Computed values

At the PBEsol level, a sheet of Al$_{5}$GaTe$_{2}$Se$_{4}$ (remark: doubtful) shows an electron affinity of 3.97 eV. According to LDA, a neutral S interstitial in LiSbTi2S6 in R3 (30-atom cell, from the pure elements) (remark: doubtful: it includes the strain energy of another functional's geometry) has a defect formation energy of 0.11 eV. According to PBE, a sheet of HfZrS6 has an IP of 5.91 eV. According to PBE+D3(BJ), a sheet of InTe in R3m, rhombohedral (thickness 1 layer) has an IP of 5.47 eV. At the SevenNet-0 (machine-learned potential) level, a neutral native Cu interstitial in face-centered cubic Cu (pure-element reservoirs, 27-atom supercell) shows a defect formation energy of 4.00 eV. According to PBEsol, ordered Sn$_{0.2}$Ge$_{0.8}$S$_{0.2}$Te$_{0.8}$ in R3m, rhombohedral has a cell volume per atom of 25.8 Å³ per atom. According to AM05, LaScAlGaO$_{6}$ in R3, rhombohedral (remark: doubtful) has a hole effective mass m$_{h}$* harmonically averaged over directions of 1.984 m_0. At the r2SCAN level, a neutral missing P atom in Al$_{3}$NPSb in Cm, monoclinic (pure-element reservoirs, 36-atom supercell) shows a defect formation energy of 3.45 eV. At the HSE06 level, vacancy-ordered double perovskite Cs$_{2}$TiCl$_{6}$(111) surface (t$_{film}$ = 11.8 Å) shows a calculated direct band gap of 3.734 eV. According to PBE, Ba substituting for Sr in Sr2LaFeO6 in R-3 (1 in 6) has an a-axis lattice constant of 5.960 Å, a lattice parameter c of 14.04 Å, an average distance from the dopant site to its 6 nearest neighbors of 2.832 Å and a relative change in volume per atom of 1.114 %. Experiment gives Ga2O3 (C2/m) a formation enthalpy of -1089.1 kJ/mol, or -2.2576 eV/atom (β, monoclinic). According to PBE, β-Ga2O3 in C2/m (remark: doubtful: it includes the strain energy of another functional's geometry) has a ΔE$_{f}$ of -1.83 eV per atom. According to RPBE, ordered Al$_{0.25}$In$_{0.75}$Sb in Pm$\bar{3}$m, cubic (remark: doubtful: it includes the strain energy of another functional's geometry) has a ΔE$_{f}$ of 0.10 eV per atom. According to MACE-MPA-0 (machine-learned potential), NdMn$_{6}$Si$_{6}$ in P6/mmm, hexagonal has a ΔE$_{f}$ of -0.41 eV per atom. As measured, GaP (F-43m) has a band gap of 2.26 eV (zinc blende, indirect). According to PBE+D3(BJ), zincblende GaP has a calculated widest gap in the density of states around E$_{F}$ of 1.651 eV and a calculated E$_{LUMO}$ − E$_{HOMO}$ of 1.651 eV. According to PBE+D3(BJ), a sheet of SnCuO$_{2}$ in P4mm, tetragonal (3-layer) has a cleavage energy E$_{cl}$ of 0.44 J/m^2. According to PBE, N substituting for O (next to 3 Ca and 3 Sr) in Sr$_{2}$CaO$_{3}$ in P$\bar{3}$m1, trigonal (in-plane biaxial strain of -2.4%, (0001) orientation (pseudocubic {111}), 1-in-12 substitution) has a calculated widest gap in the density of states around E$_{F}$ of 2.375 eV and a calculated E$_{LUMO}$ − E$_{HOMO}$ of 0.000 eV.